Computed values

- InGaZnO₄ in a low-density amorphous state at 5.53 g/cm³, In atom (neighbours O at 2.04, 2.06, 2.11, 2.23 and 2.29 Å; nearest metal In at 3.19 Å; 2.81 Å from the defect) at interstitial H (charge 0; as H on metal; nearest metals In at 2.1 Å, In at 2.7 Å, In at 2.8 Å, Zn at 3.0 Å and In at 3.4 Å): HSE06 on r2SCAN geometries (remark: a learned potential made the glass; this form is never the stable one in HSE06) local s spin magnetization inside the PAW sphere -0.002 electrons, on-site p spin magnetisation within the PAW radius -0.001 electrons, on-site d spin population (PAW sphere) 0.002 electrons